{"compound": "4H-SiC", "space_group": "P63mc", "system": "interstitial Al, 4H polytype, charge +3, no free-carrier scattering, averaged over directions", "method": "PBEsol (partly with r2SCAN force constants) + T-matrix and Boltzmann transport", "remark": "the same calculation in r2SCAN missed its lab check on dopants that give free carriers; the defect's scattering is probably a little low", "threshold defect concentration (10% decrease in lattice thermal conductivity κ_lat, 300 K) [cm⁻³]": 9e+18, "threshold defect concentration (50% decrease in lattice thermal conductivity κ_lat, 300 K) [cm⁻³]": 1.8e+20}